DFT results

Formula, Space group, Functional, Bulk modulus B0 [GPa]
Ca3SnTe4, P4/mmm, r²SCAN+rVV10, 43
monoclinic Sr2La2Ge2O9, P21/c, r2SCAN meta-GGA, 90
cubic LiNbZn6, Fm-3m, r2SCAN meta-GGA, 98
monoclinic NiO2, P2/m, r2SCAN meta-GGA, 169
monoclinic Pt2SnO6, Pm, r2SCAN meta-GGA, 89
hexagonal LiCo4GaO8, P63mc, r²SCAN+U, 233
orthorhombic YCu3Sc2S6, Pnma, r2SCAN meta-GGA, 81
orthorhombic Rb3CuSiTe4, P212121, r2SCAN meta-GGA, 13